Calculated properties

According to PET-OMAD-S+D3(BJ) (machine-learned potential), a neutral selenium-site vacancy (next to 1 Cu, 1 Hf and 2 In) in HfInCuSe4 (Imma) (28-atom host supercell, chemical potentials taken from the elemental phases) has a defect formation enthalpy ΔH_f of 2.8 eV.